m-HfO₂(-111) with surface hydroxyls present as bridging OH (2.3 nm⁻²) and terminal OH (2.3 nm⁻²), reaction HfCp(NMe2)3 → Hf(C5H5)(NMe2)2* + NMe2* (HfCp(NMe2)3 = (cyclopentadienyl)tris(dimethylamido)hafnium), 1.31 nm² cell; optB88-vdW//r²SCAN+rVV10 (remark: r2SCAN+rVV10 missed its lab check on barriers); energy barrier with respect to the adsorbed state 0.40 eV; apparent activation energy relative to the separated reactants -1.00 eV
bare TiN(100), reaction LaCp3 → C15H14La* + H* (by C-H scission, with the H going to the surface's N; LaCp3 = tris(cyclopentadienyl)lanthanum), 1.16 nm² cell; rev-vdW-DF2//r²SCAN+rVV10 (remark: r2SCAN+rVV10 missed its lab check on barriers); energy barrier with respect to the adsorbed state 0.82 eV; apparent activation energy relative to the separated reactants -0.20 eV
Ru(0001)-(2×2)-O (0.25 ML, hcp sites), reaction Hf(NMe2)4 → Hf(NMe2)3* + NMe2* (Hf(NMe2)4 = tetrakis(dimethylamido)hafnium), 1.01 nm² cell; r²SCAN+rVV10 (remark: this method missed its lab check on barriers; an approximate top, which may be no true saddle; crowded by its periodic images; the saddle may be that of another motion); energy barrier with respect to the adsorbed state 0.29 eV
clean c-TaN(100), distorted, reaction Ru(acac)3 → C15H20O6Ru* + H* (by C-H scission, on the surface's metal atoms; Ru(acac)3 = tris(acetylacetonato)ruthenium), 1.54 nm² cell; RPBE//r²SCAN+rVV10 (remark: r2SCAN+rVV10 missed its lab check on barriers; crowded by its periodic images; its electronic state is in doubt; the adsorbed molecule has a nearly broken bond; the ideal slab's distortion is peculiar to this cell); energy barrier with respect to the adsorbed state 0.92 eV
non-crystalline SiO₂ (OH coverage 4.1 nm⁻²) carrying the adduct of O-H* + Ru(cymene)(chd) → O-Ru(cymene)(chd·H)*, reaction Ru(cymene)(chd·H)* + H2 → RuH(cymene)* + chd·H2, 1.45 nm² cell; rev-vdW-DF2//r²SCAN+rVV10 (remark: not checked against measurements; a higher saddle may lie on the way; a lower path may exist; a structure isn't fully relaxed; one patch of a glass that a learned potential made; the precursor's own reaction is doubtful; the slab has a lower form); energy barrier with respect to the adsorbed state 1.40 eV; apparent activation energy relative to the separated reactants 1.26 eV
amorphous Al₂O₃ (7.2 OH per nm²) after chemisorption of cyclopentadienylcobalt dicarbonyl as O-Co(CO)₂* at O-H* sites with release of CpH, reaction Co(CO)2* + H2 → CoH(CO)2* + H* (with that H on an atom that held the fragment), 1.11 nm² cell; ωB97M-V//r²SCAN+rVV10 (remark: not checked against measurements; one patch of a glass that a learned potential made; the slab has a lower form); energy barrier with respect to the adsorbed state 0.91 eV; apparent activation energy relative to the separated reactants 0.80 eV; reaction energy with the products still adsorbed, referenced to the separated reactants 0.40 eV
amorphous Si3N4 with 4.3 NH2 and 4.3 NH per nm², carrying the product of Ru(PhEt)(Et-chd) → Ru(PhEt)* + Et-chd, reaction Ru(PhEt)* + H2 → Ru(PhEt)(H2) (which leaves the surface, with the co-reactant's H-H bond parted), 1.16 nm² cell; ωB97M-V//r²SCAN+rVV10 (remark: not checked against measurements; a higher saddle may lie on the way; a lower path may exist; a spin crossing wasn't calculated; includes a rearrangement of the surface; its edge-sharing tetrahedra may be unusually reactive; its electronic state is in doubt; one patch of a glass that a learned potential made; the precursor's own reaction is doubtful; the reference surface relaxed to a lower form; the slab has a lower form; the surface rearranged as it relaxed); energy barrier with respect to the adsorbed state 0.69 eV
(2×1) oxygen-covered W(110) surface (½ ML in threefold sites), reaction MoO2Cl2 → MoO2Cl* + Cl*, 1.13 nm² cell; optB88-vdW//r²SCAN+rVV10 (remark: r2SCAN+rVV10 missed its lab check on barriers; a bond of the adsorbed molecule is much longer than in the gas; a lower path may exist; a structure isn't fully relaxed; other bonds change too); energy barrier with respect to the adsorbed state 0.24 eV
Si(110), with one H on each top Si atom, reaction Si-H* + HfCl4 → Si-HfCl3* + HCl, 1.25 nm² cell; HSE06-D3(BJ)//r²SCAN+rVV10 (remark: r2SCAN+rVV10 missed its lab check on barriers); energy barrier with respect to the adsorbed state 1.98 eV; apparent activation energy relative to the separated reactants 1.45 eV
hydroxylated (-111) surface of monoclinic ZrO₂, with 4.5 bridging OH groups per nm², reaction C2H5O* + H2O → EtOH + OH* at a full inhibitor layer of ethanol (bound by EtOH + OH* → C2H5O* + H2O; 4.5 per nm²), 1.33 nm² cell; ωB97M-V//r²SCAN+rVV10 (remark: r2SCAN+rVV10 missed its lab check on layers' densities and losses; a lower path may exist); energy barrier with respect to the adsorbed state 1.00 eV; apparent activation energy relative to the separated reactants -0.23 eV